[MS1] SiSn [P4_322, tetragonal], (001) slab, H-terminated 11.9 Å slab: computed lowest direct band-gap energy E_dir = 1.329 eV
[HSE06 hybrid DFT] Rh6B2Sn3Bi2 [P-62m, hexagonal], palladium dopant on a rhodium site (Pd_Rh), sublattice concentration 1/12 (remark: doubtful: it includes the strain energy of another functional's geometry): energy of substitution = 0.50 eV
[HSE06 hybrid DFT] H4FeO2Br2 [C2/m, monoclinic], chromium dopant on an iron site (Cr_Fe), sublattice concentration 1/5: computed energy of the lowest unoccupied state relative to the highest occupied state = 2.589 eV, net spin magnetic moment per cell = 20 μ_B, highest spin magnetic moment among all atomic sites = 3.546 μ_B
[PBEsol+U] bcc wolfram, gadolinium on a lattice site (Gd_W), sublattice concentration 1/32 (remark: doubtful): near-Fermi-level density of states (DOS, window half-width ≈ 0.4 eV) = 0.432 states/eV per atom